We ran DFT (r2SCAN) on Al5Cu3Sr (space group Cmcm) and found that its Cu–Al nearest-neighbor distance is 2.42 angstrom and its Sr–Cu nearest-neighbor distance is 3.35 angstrom.
When BRe3 (space group Cmcm) is calculated with DFT (r2SCAN), the Re–B nearest-neighbor distance is 2.21 angstrom.